DFT results

compound & symmetry & case & theory & result \\
\hline
MgTi$_{2}$Mo intermetallic & P4/mmm, #123 & - & r²SCAN & ω$_{p}$ 3.44 eV; √⟨v_F²⟩ 3.10 ×10⁵ m/s; resistivity–mean free path product (ρλ) 13.9 ×10⁻¹⁶ Ω m²; plasma frequency along the direction where it is lowest 3.07 eV; largest intraband plasma frequency 3.61 eV; figure of merit ρλ along the optimal transport axis 12.6 ×10⁻¹⁶ Ω m² \\
rubidium copper tantalum selenide RbCu$_{2}$TaSe$_{4}$ & Ama2, #40 & - & r2SCAN+rVV10 & hydrostatic pressure coefficient of the energy gap -27.6 meV/GPa; computed hydrostatic deformation potential of the gap (dE_g/dlnV) 0.69 eV; bulk modulus B 25.1 GPa \\
potassium cadmium zinc phosphide KCd$_{2}$Zn$_{2}$P$_{3}$ & R$\bar{3}$m, #166 & - & r²SCAN & solar absorptance of an opaque sample 67 %; luminous transmittance of a 10 nm thick film 52 %; width of the photon-energy range with hyperbolic dispersion 0.00 eV; average imaginary part of the interband relative permittivity (800–2500 nm) 1.8 \\
CaIn$_{4}$Sn intermetallic & Cmcm, #63 & - & r²SCAN & stiffness coefficient c$_{11}$ 71.0 GPa; stiffness coefficient c$_{12}$ 30.9 GPa; stiffness coefficient c$_{13}$ 31.1 GPa; stiffness coefficient c$_{22}$ 66.1 GPa; stiffness coefficient c$_{23}$ 32.1 GPa; stiffness coefficient c$_{33}$ 58.7 GPa \\
SrGeIrO$_{5}$ & C2/c, #15 & - & r²SCAN & Ge 4s orbital occupancy per atom 0.5; Ge 4s-band center vs. E$_{F}$ (occupied states) -8.99 eV; Ge 4p orbital occupancy per atom 1.0; Ge 4p-band center vs. E$_{F}$ (occupied states) -5.93 eV; Ir 5d orbital occupancy per atom 6.7; Ir 5d-band center vs. E$_{F}$ (occupied states) -3.39 eV \\
C$_{12}$H$_{12}$N$_{2}$Te$_{2}$ & P$\bar{1}$, #2 & - & r2SCAN+rVV10 & m$_{e}$* (2° from [100]) 0.63 m0; electron m* at 15° relative to the a–b plane normal 6.3 m0; conduction-band effective mass 12° off the ac-plane normal 7.3 m0 \\
CaCo2Zn9 & I41/amd & - & r²SCAN & average Ca Bader charge 1.41 e; average Co Bader charge -0.29 e; average Zn Bader charge -0.09 e \\
barium hafnium phosphide Ba$_{3}$HfP$_{3}$ & P2$_{1}$/c, #14 & - & r2SCAN+rVV10 & mean atomic volume 32.2 Å³ per atom \\
MgPdGa2 & Cmcm & - & r²SCAN & abs. cross section per particle volume (small sphere in water, 400–700 nm) 17 μm²/μm³; abs. cross section per particle volume (small sphere in water, 700–1350 nm) 3.7 μm²/μm³ \\
ScCo$_{2}$Sn$_{2}$ intermetallic & Pmmn, #59 & - & r²SCAN & total magnetic moment per atom 0.00 μ_B/atom \\
lanthanum iron silicide LaFeSi & P4/nmm, #129 & - & r²SCAN & La 5d orbital occupancy per atom 2.4; La 5d-band center vs. E$_{F}$ (occupied states) -2.11 eV; La 4f orbital occupancy per atom 0.2; La 4f-band center vs. E$_{F}$ (occupied states) -1.69 eV; Fe 3d orbital occupancy per atom 6.8; Fe 3d-band center vs. E$_{F}$ (occupied states) -2.51 eV \\
yttrium vanadium oxide YVO$_{3}$ & C2/c, #15 & - & r2SCAN+U & Y 4d orbital occupancy per atom 1.2; mean energy of the filled yttrium 4d states measured from the valence band edge -4.80 eV; V 3d orbital occupancy per atom 3.1; mean energy of the filled vanadium 3d states measured from the valence band edge -2.55 eV; O 2p orbital occupancy per atom 5.0; mean energy of the filled oxygen 2p states measured from the valence band edge -4.31 eV \\
CrTiO$_{4}$H & Pmc2$_{1}$, #26 & - & r2SCAN+U shifted to the HSE06 gap & direct-transition absorption onset at α = 1 × 10⁴ cm⁻¹ 3.72 eV; computed absorption onset energy minus bandgap 0.20 eV; direct-transition absorption onset at α = 10 × 10⁴ cm⁻¹ 4.20 eV; absorption coefficient at 589 nm from direct transitions 0.00 per μm; theoretical maximum power conversion efficiency of a 0.5 μm thick solar cell from direct absorption 0.6 % \\
YPdIn intermetallic & P$\bar{6}$2m, #189 & - & r²SCAN & abs. cross section per particle volume (small sphere in water, 400–700 nm) 17 μm²/μm³; abs. cross section per particle volume (small sphere in water, 700–1350 nm) 6.6 μm²/μm³ \\
Y2Ni3AuGa4 & P-4m2 & - & r²SCAN & local magnetic moment on Au 0.04 Bohr magnetons \\
C$_{42}$H$_{30}$N$_{2}$O$_{2}$ & P$\bar{1}$, #2 & - & r2SCAN+rVV10 & density of states effective mass for electrons 4.5 m0; effective density of states in the conduction band at 300 K 2.4e+20 cm^-3; energy distance from the lowest conduction band to the next 1.58 eV; hole effective mass m$_{p}$* 7.7 m0; density-of-states mass m$_{d}$* for holes 5.6 m0; effective density of states in the valence band at 300 K 3.3e+20 cm^-3 \\
Sc$_{2}$MgCo$_{9}$ intermetallic & R$\bar{3}$m, #166 & - & r²SCAN & NN Co–Co separation 2.40 Å; minimum Sc–Co interatomic distance 2.77 Å; minimum Mg–Co interatomic distance 2.81 Å \\
CaRh$_{6}$Sn$_{6}$ intermetallic & Immm, #71 & - & r²SCAN & product of resistivity and electron mean free path along the least favourable axis 84.0 ×10⁻¹⁶ Ω m² \\
Ca$_{2}$NiIrSn$_{2}$ intermetallic & Ibam, #72 & 193Ir Mössbauer spectroscopy & r²SCAN & Ir isomer shift relative to Ir metal -0.38 mm/s \\
C$_{15}$H$_{12}$Ag$_{2}$N$_{4}$O$_{6}$S & P$\bar{1}$, #2 & - & r2SCAN+rVV10 & mean atomic volume 10.5 Å³ per atom \\
strontium rhodium antimonide Sr$_{3}$Rh$_{2}$Sb$_{4}$ & C2/m, #12 & - & HSE & computed bandgap energy 0.00 eV \\
strontium tin telluride SrSn$_{4}$Te$_{5}$ & Immm, #71 & - & r2SCAN+rVV10 & G 24.0 GPa; Young's modulus E 60.9 GPa; Poisson ratio 0.27; crystal density 6.05 g/cm^3; bulk modulus B 44.1 GPa; universal anisotropy 4.4 \\
Y$_{2}$IrGa$_{3}$ intermetallic & P6$_{3}$/mmc, #194 & 193Ir Mössbauer spectroscopy & r²SCAN & Ir isomer shift relative to Ir metal -0.07 mm/s \\
La$_{3}$Ag$_{2}$In intermetallic & P$\bar{3}$m1, #164 & - & r²SCAN & mean atomic volume 29.0 Å³ per atom \\
thallium silver uranium telluride TlAgUTe$_{3}$ & Cmcm, #63 & - & r2SCAN+rVV10 & average Tl Bader charge 0.53 e; average Ag Bader charge -0.01 e; average U Bader charge 1.73 e; average Te Bader charge -0.75 e \\
InBi2 & I4/mmm & - & r2SCAN+rVV10 & ε$_{2}$ at 3 eV excluding the intraband (Drude) term 15; ε$_{2}$ at 5 eV excluding the intraband (Drude) term 4.5 \\
strontium bismuth sulfide Sr$_{4}$BiS$_{2}$ & Cmcm, #63 & - & r2SCAN+rVV10 shifted to the HSE06 gap & zero-frequency electronic refractive index 2.83; optical permittivity ε$_{opt}$ 7.98; index of refraction at 589 nm 2.64; Δn (long-wavelength limit) 0.204; birefringence (λ = 589 nm) 0.249; direct-transition absorption onset at α = 1 × 10⁴ cm⁻¹ 0.88 eV \\
Ca$_{2}$In$_{3}$Ga intermetallic & Pmm2, #25 & - & r²SCAN & average Bader volume per Ca atom 15.4 Å^3; average Bader volume per In atom 32.2 Å^3; average Bader volume per Ga atom 28.0 Å^3 \\
YRh4B & P6/mmm & - & r²SCAN & width of the photon-energy range with hyperbolic dispersion 0.00 eV; average imaginary part of the interband relative permittivity (800–2500 nm) 43 \\
ZrNiPd2 & P4/mmm & - & r²SCAN & L* 84; CIELAB a* (+ red, − green) -1; CIE b* 3; chroma C* 3 \\
manganese platinum oxide Mn$_{3}$PtO$_{8}$ & R$\bar{3}$m, #166 & - & r2SCAN+U+rVV10 & minimum Mn–O interatomic distance 1.91 Å; minimum Pt–O interatomic distance 2.00 Å \\
HfRuC & P-62m & - & r²SCAN & mean atomic volume 12.4 Å³ per atom \\